[DFT-PBEsol] WS2, neutral S-on-W antisite in a sheet, 36-atom cell, S-rich: E_form = 3.2 eV
[DFT-r2SCAN] SnGe4STe4 (Cm), neutral Te vacancy (site 4 of 4), 30-atom cell, from the pure elements: E_form = 2.5 eV
[SevenNet-l3i5 (machine-learned potential)] cubic LiBaF3 (lithium barium fluoride) (Pm-3m, no. 221), neutral native Li interstitial (Li_i), relative to the pure elements, supercell of 40 atoms: E_form = 1.2 eV
[SevenNet-l3i5 (machine-learned potential)] orthorhombic Co3NiSi8 (Cmmm, no. 65), neutral native Co interstitial (Co_i), relative to the pure elements, supercell of 24 atoms: E_form = 0.1 eV